Simulation summary

## Cs2SrSnBr6 (P4/mmm)
r2SCAN+rVV10 results
effective hole mass parallel to the ab plane: 0.12 mₑ
hole effective mass along [001]: 1.3 mₑ

## Mg2Ag7ZnSb2 (Cmmm)
r2SCAN meta-GGA results
DOS(EF): 0.31 per eV per atom

## Y2RhAu (Amm2)
r2SCAN meta-GGA results
average net Bader charge per Y atom: 1.67 e
average net Bader charge per Rh atom: -1.67 e
average net Bader charge per Au atom: -1.66 e

## La4GeTe2Se (P2/m)
r2SCAN+rVV10 results
ħω_p: 3.19 eV
RMS Fermi velocity: 5.30 ×10⁵ m/s
resistivity–mean free path product (ρλ): 26.9 ×10⁻¹⁶ Ω m²
minimum plasma energy ħω_p: 2.86 eV
largest principal value of ωp: 3.48 eV
best-axis ρλ: 23.2 ×10⁻¹⁶ Ω m²

## Li6Tl3In (P2_1/m)
r2SCAN meta-GGA results
lightness (L*): 93
CIELAB a* (+ red, − green): -1
color parameter b*: -1
CIELAB chroma C*: 1

## TlCdClF2 (P4mm)
r2SCAN+rVV10 results
rigidity modulus: 14.2 GPa
Young's modulus of elasticity: 38.8 GPa
Poisson's ratio: 0.37
mass per unit volume: 6.27 g/cm^3
bulk modulus of elasticity: 47.5 GPa
universal elastic anisotropy index: 2.7

## Li2PbNpCl8 (P-1)
r2SCAN+rVV10 results
calculated electronic band gap: 1.61 eV

## Ti2Ru3Si (Cmmm)
r2SCAN meta-GGA results
lightness (L*): 80
CIELAB a* (+ red, − green): -1
color parameter b*: -1
CIELAB chroma C*: 2

## Mg4Pd2Sn3 (C2/m)
r2SCAN meta-GGA results
calculated electronic band gap: 0.00 eV

## Ca2SnRuO6 (P2_1/c)
HSE06 hybrid DFT results
calculated smallest direct gap: 2.04 eV

## NiCoO3 (P-1)
r2SCAN+U shifted to the HSE06 gap results
calculated onset–gap separation (E_onset − E_gap): 0.09 eV
E_onset (direct absorption, α = 10/μm): 2.19 eV
direct-transition absorption coefficient α(589 nm): 0.00 per μm
ideal solar cell efficiency η (thickness L = 0.5 μm, direct absorption): 19.5 %

## La5Rh2Ge5 (C2/m)
r2SCAN meta-GGA results
shortest Rh–Ge bond length: 2.52 Å
minimum Ge–Ge interatomic distance: 2.68 Å
shortest La–Rh bond length: 2.98 Å
shortest La–Ge bond length: 3.10 Å